First-principles data

With rev-vdW-DF2, we obtain for H2S adsorbed on Ir(111), with a quarter layer of O in fcc hollows (2×2) (coverage 0.98 per nm², intact) a shortest bond from adsorbate S to surface Ir of 2.35 Å.